## KYGeS4 (P21), electrons
r2SCAN + SOC results
thermopower at room temperature for a doping level of 1e+18 cm⁻³: -621 μV K⁻¹
thermopower at room temperature for a doping level of 1e+19 cm⁻³: -424 μV K⁻¹
thermopower at room temperature for a doping level of 1e+20 cm⁻³: -233 μV K⁻¹
thermopower at room temperature for a doping level of 1e+21 cm⁻³: -66 μV K⁻¹

## trigonal Bi2CaO6 (P-31m, no. 162), calculated at 300 K
r²SCAN results
lattice thermal conductivity κL: 6.7 W m-1 K-1
isotopically pure lattice thermal conductivity: 6.8 W m-1 K-1
κL at 100 nm grain size: 4.5 W m-1 K-1
thermal diffusivity due to phonons: 3.0 mm²/s
heat capacity at constant volume (Cv): 2.23 MJ/(m³ K)
heat-capacity-weighted mean anharmonic linewidth relative to frequency (%): 1.5